| Formula | Symmetry | Method | Theoretical Eg (direct) [eV] |
|---|---|---|---|
| Na3BrI2 | I4/mmm | HSE06 | 4.705 |